Calculated properties

HISS predicts that the (10-10) surface of MgHfSn2 (R-3m) (thickness t = 5.7 Å) (remark: doubtful) has a density of states within about 0.2 eV of the Fermi energy of 0.414 states/eV per atom. PBEsol gives the (11-20) surface of Cd4Se3Te (R3m) (10.9 Å film) a surface energy γ of 0.30 J m-2. PBEsol gives Al substituting for Si in MgInSiN3 (Cc) (1 in 8) (remark: doubtful: the cell isn't fully relaxed) a substitution energy of 2.17 eV. r2SCAN predicts that the (11-20) surface of ordered Ta0.5Nb0.5W2 (P-3m1) (thickness t = 9.0 Å) has an average nearest-neighbor distance ⟨dNN⟩ of 2.689 Å, a film thickness (nucleus to nucleus) of 6.903 Å and a minimum interatomic distance of 2.660 Å.